Simulation summary

| formula | system | functional | remark | band position (harmonic approximation) [1/cm] |
|---|---|---|---|---|
| hydroxylated m-HfO₂(1̄11) with 2.3 terminal and 2.3 bridging OH groups per nm² | band of the bend of OH bonded to two Hf (the 2nd highest in wavenumber of 4 such; one mode per cell) at the reacting site after the step O-HfCl3* + H2O → O-HfCl2(OH)* + HCl (earlier: HfCl4 binds at O-H and loses Cl as HCl), cell area 1.3 nm² | rev-vdW-DF2 | such values missed their lab check in r2SCAN+rVV10; the product may have lower forms | 758 |